{"formula": "In3Ga5P7Sb", "sg": "Pm", "xc": "DFT (PBEsol)", "calculated gap between filled and empty levels [eV]": 0.000}
{"formula": "Nb4AsP3", "sg": "Pm", "case": "neutral Nb vacancy (site 6 of 8), 32-atom cell", "xc": "hybrid DFT (HSE06)", "calculated gap between filled and empty levels [eV]": 0.000}
{"formula": "Ga8Se5S3", "sg": "P3m1", "case": "Sn substituting for Ga (site 2 of 8), 1 in 24", "xc": "rVV10", "calculated gap between filled and empty levels [eV]": 0.000}
{"formula": "beta-B3Si", "case": "Li_B (site 2 of 4), 1 of 48 replaced", "xc": "r2SCAN+rVV10", "calculated gap between filled and empty levels [eV]": 0.073}